{"formula": "tetragonal CaY", "sg": "P4/nmm", "xc": "r²SCAN", "formation energy [eV per atom]": 0.07}
{"formula": "orthorhombic AlNbTa6", "sg": "Cmmm", "xc": "r²SCAN", "formation energy [eV per atom]": -0.07}
{"formula": "PuZrF7", "sg": "P21", "xc": "r²SCAN", "formation energy [eV per atom]": -4.06}
{"formula": "MgIn4Sn", "sg": "C2/c", "xc": "r²SCAN", "formation energy [eV per atom]": -0.01}
{"formula": "Pd3AgSe", "sg": "Pa-3", "xc": "r²SCAN", "formation energy [eV per atom]": -0.19}
{"formula": "tetragonal AlBr3CeLa2", "sg": "P4/mmm", "xc": "r2SCAN+rVV10", "formation energy [eV per atom]": -1.46}
{"formula": "cubic Ba4Nb3O12Zn", "sg": "Im-3m", "xc": "r²SCAN", "formation energy [eV per atom]": -3.01}
{"formula": "Fr3Ni2O4", "sg": "P21/m", "xc": "r2SCAN+U", "formation energy [eV per atom]": -1.19}
{"formula": "tetragonal AgPdZr4", "sg": "P4/mmm", "xc": "r²SCAN", "formation energy [eV per atom]": -0.30}
{"formula": "BaNiO3-type BaSe3Zr", "xc": "r2SCAN+rVV10", "formation energy [eV per atom]": -1.89}
{"formula": "hexagonal AuGaNp", "sg": "P63/mmc", "xc": "r²SCAN", "formation energy [eV per atom]": -0.61}
{"formula": "Sn2SbSe", "sg": "P4/mmm", "xc": "r2SCAN+rVV10", "formation energy [eV per atom]": -0.20}
{"formula": "CaYNi2As2", "sg": "P-3m1", "xc": "r²SCAN", "formation energy [eV per atom]": -1.05}
{"formula": "Sc2(SO3)3", "sg": "P63/m", "xc": "r²SCAN", "formation energy [eV per atom]": -2.17}
{"formula": "monoclinic CsF7Rb2Sn2", "sg": "C2/m", "xc": "r²SCAN", "formation energy [eV per atom]": -2.68}
{"formula": "monoclinic Au3Ca2Pd2", "sg": "C2/m", "xc": "r²SCAN", "formation energy [eV per atom]": -0.69}